aqueous-phase oxidation of Ge(OH)2F-SiH3 (a cluster representing SiGe) at the Ge-Si bond by the HO2⁻ ion, 3 further explicit waters, etchant at 1 mol/L, multistep oxidation by PBE0-D3(BJ)/SMD//B3LYP-D4 (remark: this method missed its lab check; the change with temperature is unreliable; another path, with a much lower barrier, may be taken instead; ωB97M-V's barriers for Ge and SiGe are far above those from measured etch rates) => lg(k/s⁻¹) per bond from Eyring theory at 80 °C and c(etchant) = 1 mol/L 7.5
N_O with added H near the a-Al2O3/a-InGa3Zn2O8 interface, 6.3 Å into the amorphous InGa3Zn2O8 from interface 1 by HSE06 hybrid DFT (remark: one site in one model; shallow levels aren't counted; the passivant doesn't stay bonded at the defect; includes a wider rearrangement of the stack; a more oxidized form may be more stable) => q(E_F = E_VBM), a-InGa3Zn2O8 6 e, defect charge state with the Fermi level at the conduction band edge of amorphous InGa3Zn2O8 0.00 e
vacancy on the C site near the SiO2-on-4H-SiC(1-100) interface, 1.2 Å into the 4H-SiC from interface 2, at a site bonded to 4 Si by HSE06 hybrid DFT (remark: one site in one model; this method missed its lab check) => effective correlation energy U_eff at charge state 0 1.66 eV
the aqueous cleavage of the Si-O bond of Si(OH)F2-OSiH3 (a cluster model of SiO2) by water, no further explicit waters, etchant at 1 mol/L, associative path by ωB97M-V/SMD//B3LYP-D4 (remark: this method missed its lab check) => gas-phase electronic component of the free-energy barrier at 25 °C 100.3 kJ/mol, continuum solvation contribution to the Gibbs energy of activation at 25 °C -8.4 kJ/mol, ΔZPVE term in ΔG‡ (25 °C) 1.2 kJ/mol, thermal enthalpy part of the Gibbs energy barrier at 25 °C -4.6 kJ/mol, −TΔS contribution to ΔG‡ at 25 °C 32.2 kJ/mol
an extra Mo atom in densified amorphous SiO2, charge +1, Fermi level at mid-gap, mean over cells' lowest sites by HSE06 on r2SCAN geometries (remark: not checked against measurements; the glass is a bond-switching model) => E_sol vs. isolated Mo atom -1.44 eV
sinoite (Si2N2O), chromium incorporated on the silicon sublattice, charge -1, spin 3/2, about C1 symmetry, nucleus: N with 2 Si at 1.67 to 1.68 Å and 1 Cr at 1.91 Å, 1.91 Å from the atom with the most spin by HSE06 hybrid DFT => smallest-magnitude principal value of the ¹⁴N hyperfine tensor -3.56 MHz, intermediate-magnitude principal value of the ¹⁴N hyperfine tensor -4.89 MHz, largest-magnitude principal component of the nitrogen-14 hyperfine interaction -5.58 MHz, core-polarization correction to the ¹⁴N Fermi-contact hyperfine coupling -0.06 MHz
N_O point defect close to the interface of amorphous HfO2 on amorphous InGaZn4O7, 6.7 Å into the amorphous InGaZn4O7 from interface 1 by HISS (remark: one site in one model; shallow levels aren't counted; includes a wider rearrangement of the stack; a more oxidized form may be more stable; its depth differs with its charge) => q(E_F = E_VBM), a-InGaZn4O7 5 e
rhombohedral YOF, palladium incorporated on the yttrium sublattice by HSE06 hybrid DFT (remark: a further charge may be stable) => max. stable charge state q 1 e, lowest stable charge state -3 e
interstitial C defect in the near-interface region of an Al2O3/4H-SiC(0001) stack, 4.0 Å into the amorphous Al2O3 from interface 2, the C face, (000-1), of 4H-SiC against Al2O3, bonded to 1 Al + 2 O at charge +2, bonded to 5 Al at charge -4 by TASK (remark: one site in one model; includes a wider rearrangement of the stack; its depth differs with its charge; the same calculation in HSE06 missed its lab check) => Fermi level above the 4H-SiC VBM at which charge states 0 and -3 have equal formation energy 2.06 eV
NbN in P-6m2, antimony incorporated on the nitrogen sublattice by r2SCAN meta-GGA (remark: not checked against measurements) => solution energy of Sb relative to bulk Sb and N2 10.30 eV
amorphous InGaZnO_x (In/Ga/Zn molar ratio 2/3/1), O atom (bonded to 1 In, 1 Ga and 2 Zn; 2.95 Å from the defect) at interstitial H (charge +1; as a hydroxyl; nearest metals Ga at 2.5 Å, Zn at 2.6 Å, Zn at 2.8 Å, In at 2.9 Å and In at 2.9 Å) by r2SCAN meta-GGA (remark: such values missed their lab check; a learned potential made the glass) => ¹⁷O quadrupolar coupling constant C_Q -2.18 MHz, η_Q 0.44
fluorinated silicate glass (SiOF) containing 7 at.% F (Si36F8O68 cell), reaction Si-F + H2S → Si-SH + HF of one molecule with one Si-F bond, at the bond with the lowest transition state found by PBE0-D3(BJ) on r2SCAN+rVV10 geometries (remark: barely checked against measurements; the glass is a bond-switching model; probably about 0.2 eV too low, to judge by coupled cluster on molecules) => barrier height from the molecule's lowest-energy configuration adjacent to the bond 1.94 eV